The (010) face of orthorhombic Sn<sub>3</sub>In<sub>3</sub>Li<sub>2</sub> (space group #44) was studied in r²SCAN, where its specific surface energy equals 0.58 J m-2.